{"compound": "IrN2", "space_group": "P21/c", "system": "-1% uniaxial strain along [010]", "method": "GLLB-SC", "computed VBM–CBM gap [eV]": 0.55}